Simulation summary

r2SCAN meta-GGA gives ZB ZnO containing lanthanum dopants on 8.33% of cation sites and compensating cation vacancies at a site fraction of 4.17% (stress-free, one quasi-random Zn42La4O48 cell) (remark: not checked against measurements) a cell length a of 4.605 angstrom.
r2SCAN + T-matrix and Boltzmann transport gives substitutional Sn on the Sb site in cubic gallium antimonide (charge -1, no free-carrier scattering, 1e20 defects/cm³) (remark: this method missed its lab check on dopants that give free carriers; the defect's scattering is probably a little low) a lattice thermal conductivity κL at room temperature including only the force-constant perturbation of the defect of 32.5 W/m-K.